Computed values

Task: estimate the DFT (r2SCAN) result for Sn in place of Ti at the (011) twin boundary in C54-phase TiSi$_{2}$ (0.88 nm⁻² solute, setting a < b < c) (remark: not checked against measurements).
Answer: segregation energy from the same sort of site in bulk TiSi2 (negative if bound) (most stable site) -0.95 eV